Computed values

## single-layer ZrS₃ supported on NbSe₂
r2SCAN+rVV10 with HSE06 band edges results
remark: this method failed a lab check: a barrier's change between two contacts, against spectra
electron barrier: 1.056 eV
hole barrier: 0.968 eV